rhombohedral RbCoAsO4 (space group R-3, rhombohedral) by r²SCAN+U -> me* 0.45 m₀
ZnIn2Se4 (space group Fd-3m) by r²SCAN+rVV10 -> me* 0.08 m₀
tetragonal NaLaSe4 (space group P4/nbm, tetragonal) by r²SCAN+rVV10 -> me* 0.54 m₀
C12H8MnN8 (space group P21) by r²SCAN+rVV10 -> me* 27.00 m₀
Pb(OH)Cl (space group Pnma) by r2SCAN -> me* 0.96 m₀
C10H10N4O3 (space group C2) by r²SCAN+rVV10 -> me* 9.20 m₀
K2Zn(SO4)2 (space group P21/c) by r2SCAN -> me* 0.59 m₀
C22H29BO4 (space group P1) by r²SCAN+rVV10 -> me* 4.60 m₀
tetragonal SrMn2P2 (space group I4/mmm, tetragonal) by r2SCAN -> me* 0.90 m₀
monoclinic Zn3Ni2Mn4O12 (space group C2/c, monoclinic) by r²SCAN+U -> me* 0.59 m₀
monoclinic Li3V(HPO4)(PO4)(OH) (space group C2/m, monoclinic) by r²SCAN+U -> me* 44.00 m₀
trigonal Mg2ZnF6 (space group P-3m1, trigonal) by r2SCAN -> me* 0.56 m₀
Li2PoBr6 (space group P-31m) by r²SCAN+rVV10 -> me* 1.10 m₀
rhombohedral LiNpSe2 (space group R-3m, rhombohedral) by r2SCAN -> me* 0.34 m₀
trigonal Sc2Te3 (space group P-31c, trigonal) by r²SCAN+rVV10 -> me* 1.10 m₀
hexagonal Ba5Ru2O10 (space group P63/mmc, hexagonal) by r2SCAN -> me* 3.70 m₀